Calculated properties

* ordered K$_{0.5}$Na$_{0.5}$NbO$_3$ (P4mm, tetragonal): HSE formation energy -2.58 eV/atom
* germanium monosulfide (P4$_2$/mnm, tetragonal): r²SCAN formation energy -0.16 eV/atom; vs experiment: GeS (orthorhombic, Pnma): formation enthalpy -69 kJ/mol
* Ca$_2$Al$_2$Sn$_2$O$_9$ (Pbcn, orthorhombic): HSE formation energy -2.61 eV/atom
* CaY$_4$GaS$_4$ (I4/m, tetragonal): r²SCAN formation energy -1.95 eV/atom
* Mg2Sc2Sn2O9 (P3c1): HSE formation energy -2.65 eV/atom
* Ba8Pd8O23 (P-1): r²SCAN+U formation energy -1.74 eV/atom
* Au$_2$AlO$_2$ (P$\bar{3}$m1, trigonal): r²SCAN formation energy -1.61 eV/atom
* Tl2Zn3S4 (Ibam): r²SCAN formation energy -0.73 eV/atom
* 2H-CuCoO$_2$: r²SCAN formation energy -1.11 eV/atom
* Ba15LaAcSn15O48 (R3): B3LYP formation energy -2.34 eV/atom
* Ni2ReTe6 (P-31m): LDA formation energy -0.06 eV/atom
* Lu$_2$Y$_3$Ge$_5$ (Cmcm, orthorhombic): r²SCAN formation energy -0.93 eV/atom
* ReAl$_2$Si (P4$_2$/mnm, tetragonal): r²SCAN+rVV10 formation energy -0.20 eV/atom
* KNaPtSiTe$_4$ (I4/mcm, tetragonal): r²SCAN+rVV10 formation energy -0.62 eV/atom
* Na$_2$Hf$_9$N$_{12}$ (C2/m, monoclinic): r²SCAN formation energy -1.71 eV/atom
* NiPdSi (P4/nmm, tetragonal): r²SCAN formation energy -0.65 eV/atom
* MoSi2-type TaNi$_2$: GGA-PBEsol formation energy -0.35 eV/atom
* Bi6Te2S (P-3m1): r²SCAN+rVV10 formation energy -0.18 eV/atom
* BeNiF$_6$ (P2$_1$/c, monoclinic): r²SCAN+rVV10 formation energy -2.32 eV/atom
* Hf$_3$Ti$_2$TaPd$_8$ (P4/mmm, tetragonal): r²SCAN formation energy -0.65 eV/atom
* LaBiO$_4$ (C2/c, monoclinic): r²SCAN formation energy -2.16 eV/atom
* sodium hexafluoroscandate (R$\bar{3}$, rhombohedral): r²SCAN+rVV10 formation energy -3.54 eV/atom
* ordered Mg$_{0.25}$Hg$_{0.5}$Cd$_{0.25}$Se (I$\bar{4}$2m, tetragonal): r²SCAN+rVV10 formation energy -0.65 eV/atom
* scandium(III) selenide (Fddd, orthorhombic): r²SCANh formation energy -2.03 eV/atom